{"formula": "Na3La2PuSe6", "sg": "C2/m", "xc": "r2SCAN+rVV10", "hole effective mass at 8 degrees from the crystallographic c direction [m_e]": 46}
{"formula": "CuAu2PS4", "sg": "P1", "xc": "r²SCAN", "EFG V_zz (Cu) [×10²¹ V/m²]": -1.31, "(V_xx − V_yy)/V_zz at the Cu site": 0.92, "magnitude of e²qQ/h at the Cu site [MHz]": 7.00, "max. NQR freq. (Cu) [MHz]": 3.96, "EFG V_zz (P) [×10²¹ V/m²]": 0.61, "(V_xx − V_yy)/V_zz at the P site": 0.15}
{"formula": "ScMg5Pd6", "sg": "P2/m", "xc": "r²SCAN", "remark": "metallic, and in good metals electrons carry most of the heat", "K/μ": 4.16, "compressional wave velocity [km s⁻¹]": 4.47, "speed of sound (transverse waves) [km s⁻¹]": 1.91, "mean sound speed [km s⁻¹]": 2.16, "θ_D [K]": 254, "κ_min [W/m-K]": 0.72}
{"formula": "CaCu2S2", "sg": "Pnma", "xc": "r2SCAN shifted to the HSE06 gap", "computed absorption threshold measured from the band-gap energy [eV]": 0.07, "direct optical absorption onset E_onset at 10 μm⁻¹ [eV]": 2.74, "α_dir(589 nm) [per μm]": 1.6, "ideal solar cell efficiency for a 0.5 μm thick absorber with direct absorption only [%]": 21.1}
{"formula": "triclinic K3Gd(C2O4)3·3H2O", "sg": "P-1", "xc": "r2SCAN+rVV10", "number of electrons in occupied 1s states per H atom": 0.4, "hydrogen 1s band centre (filled states only, valence band top at zero) [eV]": -6.66, "number of electrons in occupied 2p states per C atom": 1.9, "carbon 2p band centre (filled states only, valence band top at zero) [eV]": -6.23, "number of electrons in occupied 2p states per O atom": 4.8, "oxygen 2p band centre (filled states only, valence band top at zero) [eV]": -3.17}
{"formula": "monoclinic La2PtCu2", "sg": "C2/m", "xc": "r²SCAN", "mean La Bader volume [Å³]": 23.7, "mean Pt Bader volume [Å³]": 26.9, "mean Cu Bader volume [Å³]": 20.9}
{"formula": "RhPO4", "sg": "Imma", "xc": "r²SCAN", "K/μ": 1.71, "compressional wave velocity [km s⁻¹]": 7.04, "speed of sound (transverse waves) [km s⁻¹]": 4.04, "mean sound speed [km s⁻¹]": 4.48, "θ_D [K]": 580, "κ_min [W/m-K]": 1.6}
{"formula": "trigonal SrCaPt2Ga2", "sg": "P-3m1", "xc": "r²SCAN", "ε_2^inter(0.5 eV)": 49, "ε_2^inter(0.75 eV)": 23, "ε_2^inter(1 eV)": 12, "ε_2^inter(1.25 eV)": 7.3, "ε_2^inter(1.5 eV)": 13, "ε_2^inter(2 eV)": 12}